Computed values

| formula | symmetry | system | method | result |
|---|---|---|---|---|
| NdLa | R-3m | biaxially strained by +1.5% in the (0001) plane | MACE-MPA-0 (machine-learned potential) | E_strain 3.374 meV atom⁻¹; mean in-plane stress (negative in compression) 0.973 GPa |
| Ga5As4Sb | R3m | -1% biaxial strain in the (10-10) plane | MACE-MPA-0 (machine-learned potential) | E_strain 1.709 meV atom⁻¹; mean in-plane stress (negative in compression) -1.120 GPa |
| Bi4AsTe4Cl | C2/m | biaxially strained by -1% in the (100) plane | PET-MAD-S 1.6+D3(BJ) (machine-learned potential) | E_strain 1.240 meV atom⁻¹; mean in-plane stress (negative in compression) -0.618 GPa |
| Ba2SnTiO6 | P4/mmm | biaxially strained by +0.5% in the (110) plane | PBE | E_strain 0.578 meV atom⁻¹; mean in-plane stress (negative in compression) 1.537 GPa |
| VHfTaC3 | P3m1 | (0001)-plane biaxial strain: +1.5%, cell clamped out of plane | PET-OMAD-S (machine-learned potential) | E_strain 9.264 meV atom⁻¹; mean in-plane stress (negative in compression) 9.107 GPa |
| In2AlGaAs4 | Pm | biaxially strained by +2.25% in the (010) plane | PBE | E_strain 8.492 meV atom⁻¹; mean in-plane stress (negative in compression) 2.401 GPa |
| wurtzite magnesium telluride | - | biaxially strained by +2% in the (0001) plane | r2SCAN | E_strain 5.106 meV atom⁻¹; mean in-plane stress (negative in compression) 1.279 GPa |
| K2PdCl4 | P4/mmm | -0.75% biaxial strain in the (001) plane | PET-OMAD-S+D3(BJ) (machine-learned potential) | E_strain 0.337 meV atom⁻¹; mean in-plane stress (negative in compression) -0.276 GPa |
| ordered Sc0.5In0.5N | R-3m | -3% [0001] uniaxial strain | PET-MAD-S 1.6 (machine-learned potential) | E_strain 11.78 meV atom⁻¹; tension-positive uniaxial stress -10.56 GPa |
| 1T-hafnium diselenide | P-3m1 | biaxially strained by +1.5% in the (0001) plane | LDA | E_strain 4.038 meV atom⁻¹; mean in-plane stress (negative in compression) 2.127 GPa |
| Ba2YNbO6 | Fm-3m | +2% biaxial strain in the (111) plane | LAK | E_strain 9.614 meV atom⁻¹; mean in-plane stress (negative in compression) 4.952 GPa |
| Ni3Cu4 | C2/m | +1.5% uniaxial deformation along [010], cell otherwise fixed | MEAM (force field) | E_strain 2.090 meV atom⁻¹; tension-positive uniaxial stress 3.803 GPa |
| InGaNAs | R3m | [0001]–[1-100] shear strain: +3% | MACE-MPA-0 (machine-learned potential) | E_strain 1.192 meV atom⁻¹; shearing stress 0.656 GPa |
| GaAlNP | Cm | (001)-plane biaxial strain: +1.6%, cell clamped out of plane | r2SCAN | E_strain 6.712 meV atom⁻¹; mean in-plane stress (negative in compression) 4.391 GPa |
| Ta2O5 | Cmmm | -3.6% biaxial strain in the (001) plane, other dimensions held | LDA | E_strain 78.71 meV atom⁻¹; mean in-plane stress (negative in compression) -28.86 GPa |
| YSc4N5 | Immm | [100]–[010] shear strain: +1.5% | PET-OMAD-S (machine-learned potential) | E_strain 1.263 meV atom⁻¹; shearing stress 2.265 GPa |
| CuAu-ordered Ga0.5Al0.5N | P-4m2 | biaxially strained by +1% in the (001) plane | MACE-MPA-0+D3(BJ) (machine-learned potential) | E_strain 1.666 meV atom⁻¹; mean in-plane stress (negative in compression) 2.417 GPa |
| ordered Mg0.25Zn0.75O | P3m1 | +3% [0001] uniaxial strain | rigid-ion Morse (force field) | E_strain 3.199 meV atom⁻¹; tension-positive uniaxial stress 3.162 GPa |
| LiBGeO4 | I-4 | +1.5% shear strain between [110] and [001] | PBE | E_strain 0.535 meV atom⁻¹; shearing stress 1.109 GPa |
| Sn2GeSe6 | - | sheet, +3% biaxial strain in its plane | PET-OMat-S (machine-learned potential) | E_strain 16.65 meV atom⁻¹; mean normal membrane stress (tension positive) 1.989 N/m |
| ordered PbS0.6Te0.4 | R-3m | biaxially strained by +1.6% in the (0001) plane | MACE-MPA-0 (machine-learned potential) | E_strain 2.815 meV atom⁻¹; mean in-plane stress (negative in compression) 0.922 GPa |
| GaBO2S | Ima2 | +2.4% shear strain between [010] and [001] | PBE | E_strain 0.509 meV atom⁻¹; shearing stress 0.495 GPa |
| Ta2Mo2S5Se3 | Pm | +4.5% shear strain between [100] and [010] | PBE+D3(BJ) | E_strain 8.631 meV atom⁻¹; shearing stress 3.224 GPa |
| Mg2Zn5O7 | R3m | biaxially strained by -0.5% in the (10-10) plane | r2SCAN | E_strain 0.380 meV atom⁻¹; mean in-plane stress (negative in compression) -0.974 GPa |